Simulation summary

1. Al2 Cu1 (I4/mcm), Ti dopant on a Cu site, rich limits set by the pure elements or spontaneous vacancies, ignoring other compounds: PBEsol on r2SCAN geometries (remark: not checked against measurements) E_sol(Ti), Cu-rich, μ_Ti = E_bulk(Ti) 1.22 eV, E_sol(Ti), Al-rich, μ_Ti = E_bulk(Ti) 0.70 eV
2. NH3* dissociation to NH2* + H* at the (111) surface of copper: RPBE//rev-vdW-DF2 (remark: not checked against measurements) energy of reaction with all species adsorbed separately 0.71 eV
3. gaseous toluene: binary-encounter-Bethe (BEB) theory on Hartree-Fock orbitals with an ωB97M-V threshold (remark: not checked against measurements) electron-impact ionization rate constant (Maxwellian EEDF, Te = 2 eV) 5.6e-16 m³/s, electron-impact ionization rate constant (Maxwellian EEDF, Te = 3 eV) 3.8e-15 m³/s, electron-impact ionization rate constant (Maxwellian EEDF, Te = 5 eV) 2.2e-14 m³/s, electron-impact ionization rate constant (Maxwellian EEDF, Te = 10 eV) 1.1e-13 m³/s
4. gas-phase dissociation SiCl2(thf)⁺ → SiCl2 + THF⁺, thf: tetrahydrofuran: ωB97M-V//ωB97X-D3(BJ) (remark: not checked against measurements) dissociation energy D_0 2.53 eV
5. gaseous AlMe2(NHMe), name: dimethyl(methylamido)aluminium: binary-encounter-Bethe (BEB) theory on Hartree-Fock orbitals with an ωB97M-V threshold (remark: not checked against measurements) 10 eV total electron ionisation (EI) cross-section 0.208 Å², 12 eV total electron ionisation (EI) cross-section 0.708 Å², 15 eV total electron ionisation (EI) cross-section 2.00 Å², 20 eV total electron ionisation (EI) cross-section 5.37 Å², 30 eV total electron ionisation (EI) cross-section 10.0 Å², 50 eV total electron ionisation (EI) cross-section 13.7 Å²
6. amorphous HfO2 with 6.7 OH per nm², reaction O-[C4H12NSi]* + Hf(OtBu)4 → O-Hf(OtBu)3* + [C4H12NSi]OtBu (Hf(OtBu)4 = tetrakis(tert-butoxo)hafnium) at a full inhibitor layer of bis(dimethylamino)dimethylsilane (bound by SiMe2(NMe2)2 + H* → SiC4H12N* + C2H7N; 1.7 per nm²), 1.19 nm² cell: rev-vdW-DF2//r2SCAN+rVV10 (remark: not checked against measurements; one patch of a glass that a learned potential made) ΔE, separated reactants → adsorbed products 0.19 eV
7. adsorbate-free TiN(100), reaction HfCp(NMe2)3 → Hf(C5H5)(NMe2)2* + NMe2* (dissociative adsorption), 1.16 nm² cell: rev-vdW-DF2//r2SCAN+rVV10 (remark: not checked against measurements; its electronic state is in doubt) ΔE_ads before reaction (negative if bound) -1.65 eV, ΔE_rxn from the separated reactants to the product -2.26 eV
8. Ga1 N1 (P63mc), I1-type BSF on (0001), under 3% compressive strain along the plane's normal, counting the work against that constant stress, repeated every 48 Å: r2SCAN (remark: not checked against measurements) calculated band-gap shrinkage 0.027 eV, ΔE_VBM (E_VBM minus that of the perfect crystal) 0.006 eV, conduction band offset relative to the perfect crystal (positive upward) -0.022 eV
9. amorphous multicomponent oxide with In, Ga and Zn cations in a mole ratio of 4:2:3, 17 O atoms (those within 4 Å of the defect) at an O vacancy holding two H (charge 0; as two H on metals; the missing O was bonded to 3 In and 1 Zn; nearest metals Zn at 2.1 Å, In at 2.2 Å, In at 2.3 Å, In at 2.5 Å and Zn at 3.1 Å): r2SCAN (remark: not checked against measurements; a learned potential made the glass) average initial-state O 1s core-level binding energy shift relative to the same atoms in the defect-free structure 0.08 eV
10. aqueous cleavage of the Si-Si bond of Si(AsH2)(SiH3)(OH)-SiH3 (a cluster model of silicon with arsenic) by F⁻, 3 further explicit waters, etchant at 1 mol/L, associative path: PBE0-D3(BJ)/SMD//B3LYP-D4 (remark: this method missed its lab check) ΔGRC relative to isolated reactants (T = 25 °C) 19.8 kJ mol⁻¹, activation free energy from the separated reactants to the first transition state (Si–F bond formation) at 25 °C 47.8 kJ mol⁻¹, ΔG(INT) vs. separated reactants (adduct, 25 °C) 33.5 kJ mol⁻¹, G_rel(TS2) for Si-Si scission and H transfer (T = 25 °C, isolated reactants = 0) 76.5 kJ mol⁻¹, relative free energy of the product complex (PC) at 25 °C, with the sum of the isolated reactants set to zero -39.5 kJ mol⁻¹
11. As1 Ga1 (F-43m), calcium replacing gallium at the intrinsic stacking fault on the (111) plane, charge -1, relative to its site in the bulk on the polar fault's lower-energy side: r2SCAN (VASP) (remark: not checked against measurements; uncertain by about 0.005 eV from the potential step across the fault) site energy at 0.4 Å from the fault center toward the cation face (hexagonal stacking) -0.183 eV, segregation energy E_seg (negative if favourable) in locally hexagonal stacking, 2.9 Å from the fault centre on the anion-face side -0.064 eV, E_site at d = 3.7 Å from the fault center (cation-face side, cubic layer) -0.111 eV, E_site at d = 10.2 Å from the fault center (cation-face side, cubic layer) 0.000 eV
12. clean (110) surface of NiAl, O atom (in OH; bonded to H, and to 2 Al and Ni of the surface; one of 2 alike) of reacted H2O2 (split into 2 × OH (on Al and Ni)), coverage 1.08 per nm²: r2SCAN on r2SCAN+rVV10 geometries (remark: other products may be lower) ground-state Bader charge of O -1.53 e, QTAIM charge of O in the presence of the core hole, including the hole's charge -1.04 e, gain in QTAIM electron population of the adsorbate due to the core hole (exaggerates the charge transfer) 0.42
13. isolated K atom on defective free-standing ML 1H-MoSe2 (one V_Se, upper Se sublayer), where it lands from above: r2SCAN+rVV10 (remark: this method missed its lab check) height relative to the layer mid-plane (negative below) 3.28 angstrom
14. aqueous conversion of [Ba(C4H4O6)(H2O)7] (distorted bicapped square antiprismatic, singlet, ligand bound by 2 alcohol OH and 1 carboxyl O, protonated at coordinated alcohol O ×2) to [Ba(C4H4O6)(H2O)5] (dodecahedral, singlet, ligand bound by 2 alcohol OH and 1 carboxyl O, protonated at coordinated alcohol O ×2), balanced by liquid water; ligand, in any protonation state: L-tartrate: LC-ωPBE-D3(BJ)/SMD//B3LYP-D4 with no outer waters (remark: not checked against measurements) ΔG°(25 °C) -29.3 kJ mol⁻¹
15. B on Si's site with added H near the interface of SiO2 on Si(001), 3.7 Å into the Si from interface 1: HSE06 (remark: one site in one model; shallow levels aren't counted) thermodynamically stable charge state across the entire band gap of Si 0.00 e
16. SiF4* → SiF3* + F* on Ru/Si-terminated RuSi(110) with the CsCl structure: r2SCAN+rVV10//rev-vdW-DF2 (remark: not checked against measurements) energy of reaction with all species adsorbed separately -0.22 eV